First-principles data

Compound & Symmetry & Method & Heat of formation [eV per atom] \\
\hline
C12H10Cu2N4O8 & P21/c & r2SCAN+rVV10 & -0.42 \\
TaP4S4Cl5 & P-1 & r2SCAN+rVV10 & -0.81 \\
K$_{3}$Cu$_{2}$MgF$_{9}$ & Pmmm, no. 47 & r2SCAN+U & -2.78 \\
C$_{3}$H$_{7}$MgNO$_{7}$ & P2$_{1}$2$_{1}$2$_{1}$, no. 19 & r2SCAN+rVV10 & -1.05 \\
K$_{2}$TlCeSe$_{4}$ & P2/m, no. 10 & r2SCAN+rVV10 & -1.36 \\
La$_{2}$Fe$_{17}$C$_{2}$ & C2/m, no. 12 & DFT (r2SCAN) & 0.04 \\
CmMnSbO & P4/nmm, no. 129 & DFT (r2SCAN) & -1.85 \\
La2YSnO & P4/mmm & DFT (r2SCAN) & -1.64 \\
Pb$_{6}$(BP$_{4}$O$_{16}$)(PO$_{4}$) & P$\bar{4}$, no. 81 & DFT (r2SCAN) & -2.15 \\
Ag3Mg2P5O16 & P2/c & DFT (r2SCAN) & -2.17 \\
Co3Pt & Pm-3m & DFT (r2SCAN) & -0.08 \\
KPb$_{2}$InCl$_{6}$ & R3, no. 146 & r2SCAN+rVV10 & -1.49 \\
Ni & Fm$\bar{3}$m, no. 225 & DFT (r2SCAN) & 0.00 \\
Zr$_{4}$Sn & Imma, no. 74 & DFT (r2SCAN) & -0.23 \\
Ba$_{2}$ZnSi$_{3}$ & Fmmm, no. 69 & DFT (r2SCAN) & -0.50 \\
TbRhIn & P$\bar{6}$2m, no. 189 & DFT (r2SCAN) & -0.85 \\
ScMnAsO & P4/nmm, no. 129 & DFT (r2SCAN) & -1.95 \\
Zn$_{2}$CrTa$_{2}$O$_{8}$ & P$\bar{1}$, no. 2 & r2SCAN+U & -2.54 \\
Ca$_{6}$Cr$_{2}$N$_{6}$H & R$\bar{3}$, no. 148 & DFT (r2SCAN) & -1.09 \\
LaY$_{3}$As$_{4}$ & Cmmm, no. 65 & r2SCAN+rVV10 & -1.81 \\
Mg6PtAg & R-3m & DFT (r2SCAN) & -0.30 \\
Ca$_{3}$Ag$_{2}$Sn$_{4}$ & C2/m, no. 12 & DFT (r2SCAN) & -0.53 \\
Sc$_{4}$SbPSe$_{2}$ & P2/m, no. 10 & DFT (r2SCAN) & -1.62 \\
CuBe & Pm-3m & DFT (r2SCAN) & -0.11 \\
KSr$_{2}$Cd$_{2}$Sb$_{3}$ & Pnma, no. 62 & r2SCAN+rVV10 & -0.86 \\
GdY2PtAu2In3 & Amm2 & DFT (r2SCAN) & -0.95 \\
Mn2NbV3O12 & C2/m & r2SCAN+U & -2.45 \\
La$_{4}$ZnSn$_{8}$ & Pmm2, no. 25 & DFT (r2SCAN) & -0.68 \\
ScZrAl & I4mm, no. 107 & DFT (r2SCAN) & -0.32 \\
K$_{2}$TlUTe$_{4}$ & P2/m, no. 10 & r2SCAN+rVV10 & -0.94 \\
K$_{3}$Ce$_{2}$PaTe$_{6}$ & C2/m, no. 12 & r2SCAN+rVV10 & -1.49 \\
NbMn4Sn & F-43m & DFT (r2SCAN) & 0.03 \\